Computed values

* Hg3BeTe4 [P-43m]: r²SCAN+rVV10 equilibrium crystal shape (ECS) elongation 1, equilibrium morphology flatness 1, fraction of the Wulff shape covered by the predominant {hkl} family 56 %, average surface energy of the equilibrium crystal shape 0.283 J/m², formation energy of a 5 nm nanoparticle -0.140 eV atom⁻¹, degree of sphericity of the equilibrium crystal habit 0.93
* Rb2Se5 [P2_12_12_1, no. 19]: r²SCAN+rVV10 equilibrium crystal shape (ECS) elongation 1.06, equilibrium morphology flatness 1, fraction of the Wulff shape covered by the predominant {hkl} family 27 %, average surface energy of the equilibrium crystal shape 0.25 J/m², formation energy of a 5 nm nanoparticle -0.645 eV atom⁻¹, degree of sphericity of the equilibrium crystal habit 0.912